First-principles data

Compound  Case  Method  Remark  Thermochemical threshold E_th(0 K) [eV]
the gas-phase ion-pair formation e⁻ + Zn(SH) → Zn⁺ + SH⁻ + e⁻  -  r²SCAN-D4//ωB97X-D3(BJ)  not checked against measurements  8.63
gas-phase dissociative electron attachment e⁻ + InMe3(PH3) → InMe3⁻ + PH3  -  r²SCAN-D4//ωB97X-D3(BJ)  not checked against measurements  -0.02
gas-phase dissociative ionization e⁻ + PdCp(NH2) → Pd(NH2) + Cp⁺ + 2 e⁻  -  r²SCAN-D4//ωB97X-D3(BJ)  not checked against measurements  10.63
the gas-phase dissociative electron attachment e⁻ + SiHMe(OEt)2 → SiMe(OEt)2 + H⁻  -  PBE0-D3(BJ)//ωB97X-D3(BJ)  not checked against measurements  3.25
gas-phase dissociative ionization e⁻ + P(NMe2)3 → P(NMe2)2⁺ + NMe2 + 2 e⁻  -  ωB97M-V//ωB97X-D3(BJ)  not checked against measurements  8.40
gas-phase dissociative ionization e⁻ + SiCpF3 → SiCpF2⁺ (rearranged) + F + 2 e⁻  -  r²SCAN-D4//ωB97X-D3(BJ)  not checked against measurements  13.45
gas-phase ion-pair formation e⁻ + YMe3 → YMe2⁺ + CH3⁻ + e⁻  -  PBE0-D3(BJ)//ωB97X-D3(BJ)  not checked against measurements  8.49
gas-phase dissociative electron attachment e⁻ + B(OMe)3 → B(OMe)2 + OCH3⁻  -  ωB97M-V//ωB97X-D3(BJ)  not checked against measurements  4.33
dissociative electron attachment to gas-phase AsF2 yielding AsF⁻ + F  -  PBE0-D3(BJ)//ωB97X-D3(BJ)  not checked against measurements  3.50
gas-phase dissociative electron attachment e⁻ + AlMePh → AlMe + Ph⁻  -  CCSD(T)//ωB97X-D3(BJ)  not checked against measurements  1.20
the gas-phase dissociative electron attachment e⁻ + C6HF5 → C6HF4⁻ (SMILES Fc1[c]cc(F)c(F)c1F) + F  parent molecule: pentafluorobenzene  r²SCAN-D4//ωB97X-D3(BJ)  not checked against measurements  2.90
gas-phase dissociative ionization e⁻ + Hhfac → hfac + H⁺ + 2 e⁻  parent molecule: hexafluoroacetylacetone (enol), hfac: the neutral radical of the hexafluoroacetylacetonato ligand  ωB97M-V//ωB97X-D3(BJ)  -  17.64
appearance of S⁺ from gaseous RuS3 under electron impact (co-products: RuS2 + 2 e⁻)  -  PBE0-D3(BJ)//ωB97X-D3(BJ)  not checked against measurements; a ground state's spin is unsure  14.23
gas-phase ion-pair formation e⁻ + AlHMe2 → AlHMe⁺ + CH3⁻ + e⁻  -  B2GP-PLYP-D3(BJ)//ωB97X-D3(BJ)  not checked against measurements  10.05
appearance of H⁺ from gaseous TeH(SiH3) under electron impact (co-products: Te(SiH3) + 2 e⁻)  -  PBE0-D3(BJ)//ωB97X-D3(BJ)  not checked against measurements  16.29
reaction MnO3Cl(g) + e⁻ → MnO2Cl⁺(g) + O⁻(g) + e⁻  -  CCSD(T)//ωB97X-D3(BJ)  not checked against measurements; some of this molecule's thresholds have a large triples correction  13.66
gas-phase dissociative ionization e⁻ + Ni(allyl)2 → Ni(allyl)⁺ + allyl + 2 e⁻  -  B2GP-PLYP-D3(BJ)//ωB97X-D3(BJ)  not checked against measurements  10.21
gas-phase ion-pair formation e⁻ + NbEtF4 → NbF4⁻ + C2H5⁺ + e⁻  -  r²SCAN-D4//ωB97X-D3(BJ)  not checked against measurements  9.16
gas-phase DEA reaction RhOI2 + e⁻ → RhOI + I⁻  -  CCSD(T)//ωB97X-D3(BJ)  not checked against measurements; some of this molecule's thresholds have a large triples correction  -0.91
H⁻ + SiH2(CF3)⁺ (rearranged) ion-pair channel of gas-phase SiH3(CF3) under electron impact  -  r²SCAN-D4//ωB97X-D3(BJ)  not checked against measurements  9.92
gas-phase dissociative ionization e⁻ + AlH(NHtBu) → Al(NHtBu)⁺ + H + 2 e⁻  -  B2GP-PLYP-D3(BJ)//ωB97X-D3(BJ)  not checked against measurements  9.51
gas-phase ion-pair formation e⁻ + SiH2(SiMe3) → SiH2⁻ + SiMe3⁺ + e⁻  -  B2GP-PLYP-D3(BJ)//ωB97X-D3(BJ)  not checked against measurements  7.73
TiCl2(OH)⁻ formation through loss of neutral OH in DEA to gaseous TiCl2(OH)2  -  B2GP-PLYP-D3(BJ)//ωB97X-D3(BJ)  not checked against measurements; a structure keeps a stray imaginary mode  3.15
gas-phase ion-pair formation e⁻ + InHMe → InH⁺ + CH3⁻ + e⁻  -  ωB97M-V//ωB97X-D3(BJ)  not checked against measurements  9.12